First-principles data

Q: What does r2SCAN on HSE06 geometries give for the complex formed by a Mn-for-Ga substitution and a Si-for-Ga substitution in GaN (charge 0, spin 5/2, about Cs symmetry, nucleus: Ga with 4 N at 1.90 to 1.96 Å, 3.19 Å from the atom with the most spin, mean of 2 alike)?
A: The C_Q(⁶⁹Ga) is -10.7 MHz and the spin density integrated over the atom's Voronoi cell is 0.011 electrons.

Task: estimate the r2SCAN on HSE06 geometries result for a Sr-for-Ga substitution in monoclinic Ga2O3 (charge 0, spin 1/2, on the Ga site with 6 O at a mean 2.00 Å, about C1 symmetry, nucleus: Ga with 6 O at 1.93 to 2.06 Å, 4.1 Å from the atom with the most spin) (remark: a lower, rearranged state exists).
Answer: C_Q(⁶⁹Ga) 17.5 MHz and spin density integrated over the atom's Voronoi cell 0.001 electrons

Q: What does DFT-HSE06 give for the complex formed by a Ga-for-Mg substitution and a Ga-for-Mg substitution in MgO (charge +1, spin 1/2, about C2v symmetry, nucleus: Ga with 6 O at 2.03 to 2.04 Å, part of the defect, 3.07 Å from the atom with the most spin) (remark: this charge is never the stable one)?
A: The C_Q(⁶⁹Ga) is 2.63 MHz, the EFG asymmetry (V_xx − V_yy)/V_zz is 0.01, the spin density integrated over the atom's Voronoi cell is 0.005 electrons, the s contribution to the site's PAW-sphere spin magnetisation is 0.005 electrons, the p contribution to the site's PAW-sphere spin magnetisation is -0.001 electrons and the integrated d spin density inside the atomic PAW sphere is -0.001 electrons.